First-principles data

We ran rev-vdW-DF2 on Br_{Te} (site 3 of 3) in ordered PtSe1.4Te0.6 (P1) (1 in 6) and found that its average DOS within approximately ±0.4 eV of the Fermi level is 0.343 states/eV per atom.
When SnSTe (Imma) is calculated with r2SCAN+rVV10, the average DOS within approximately ±0.4 eV of the Fermi level is 0.205 states/eV per atom.
We ran PBEsol on ZrSiC2 (Cm) and found that its average DOS within approximately ±0.4 eV of the Fermi level is 0.125 states/eV per atom.
When a neutral Si interstitial in MgRuSi4 (Fmmm) (24-atom cell) is calculated with r²SCAN (remark: doubtful: the cell, or its vacuum, may be too small for this result), the average DOS within approximately ±0.4 eV of the Fermi level is 0.215 states/eV per atom.
When neutral N_{i} in Ba4In2O (P21/m) (28-atom cell) is calculated with PBEsol, the average DOS within approximately ±0.4 eV of the Fermi level is 0.720 states/eV per atom.
When Ti17CuAg9 (I4mm) is calculated with HSE06, the average DOS within approximately ±0.4 eV of the Fermi level is 0.454 states/eV per atom.
When ScFe8Al3 (P3m1) is calculated with r²SCAN, the average DOS within approximately ±0.4 eV of the Fermi level is 0.671 states/eV per atom, the spin polarisation near the Fermi level is -30.98 % and the maximum local spin moment is 2.549 μ_B.
We ran PBEsol on Ge_{Sb} in Sr4SbP2 (I-42d) (1 in 4) and found that its average DOS within approximately ±0.4 eV of the Fermi level is 0.704 states/eV per atom.
When Li_{Ga} in Pd4Ga3Ge (R3) (1 in 12) is calculated with r²SCAN, the average DOS within approximately ±0.4 eV of the Fermi level is 0.187 states/eV per atom.
When Co substituting for Pd in HfPdCu (P4/nmm) (1 in 8) is calculated with r2SCAN+rVV10, the average DOS within approximately ±0.4 eV of the Fermi level is 0.347 states/eV per atom.
We ran HSE06 on W_{Hf} in dihafnium silicide (I4/mcm) (1 in 16) and found that its average DOS within approximately ±0.4 eV of the Fermi level is 0.302 states/eV per atom.
We ran HISS on Fe3CoNi12 (Amm2) (remark: doubtful: the run may have ended in a false, metastable or unconverged electronic or spin state) and found that its average DOS within approximately ±0.4 eV of the Fermi level is 0.169 states/eV per atom and its spin polarisation near the Fermi level is 19.59 %.
We ran LDA on ScMnRh2 (P4/mmm) and found that its average DOS within approximately ±0.4 eV of the Fermi level is 0.544 states/eV per atom, its spin polarisation near the Fermi level is 42.77 % and its maximum local spin moment is 3.712 μ_B.
We ran r2SCAN+SOC on Ba5InGa2 (Fmmm) and found that its average DOS within approximately ±0.4 eV of the Fermi level is 1.024 states/eV per atom.
When Zn_{Pd} (site 4 of 5) in MnPd14Cu (P4/mmm) (1 in 28) is calculated with r2SCAN+rVV10, the average DOS within approximately ±0.4 eV of the Fermi level is 1.100 states/eV per atom, the spin polarisation near the Fermi level is -8.10 % and the maximum local spin moment is 4.204 μ_B.
When Pb_{Al} (next to 6 Al and 6 Nb) in Nb3Al5 (P4/mmm) (1 in 20) is calculated with r2SCAN-L, the average DOS within approximately ±0.4 eV of the Fermi level is 0.466 states/eV per atom.
When Cr_{V} (site 4 of 4) in V15Ru (Pm-3m) (1 in 30) is calculated with r²SCAN, the average DOS within approximately ±0.4 eV of the Fermi level is 1.368 states/eV per atom.
When a neutral Cu interstitial in CuAsSe (Pnma) (24-atom cell) is calculated with vdW-DF-C09, the average DOS within approximately ±0.4 eV of the Fermi level is 0.186 states/eV per atom.
We ran SG4 on In_{Mg} in SrMg2Rh (Cmcm) (1 in 16) and found that its average DOS within approximately ±0.4 eV of the Fermi level is 0.531 states/eV per atom.
We ran OFR2 on Ca2Zn2CuAl (Cmcm) and found that its average DOS within approximately ±0.4 eV of the Fermi level is 0.454 states/eV per atom.
We ran MS1 on a neutral H interstitial in rock-salt YP (Fm-3m) (32-atom cell) and found that its average DOS within approximately ±0.4 eV of the Fermi level is 0.106 states/eV per atom.
When Y substituting for Sr in SrPd4Si (Pmma) (1 in 4) is calculated with r2SCAN+SOC, the average DOS within approximately ±0.4 eV of the Fermi level is 0.319 states/eV per atom.
We ran AM05 on La2RhAl4Ge2 (C2/m) and found that its average DOS within approximately ±0.4 eV of the Fermi level is 0.432 states/eV per atom.
We ran LDA on Ti5Ge3O (P63/mcm) and found that its average DOS within approximately ±0.4 eV of the Fermi level is 0.586 states/eV per atom.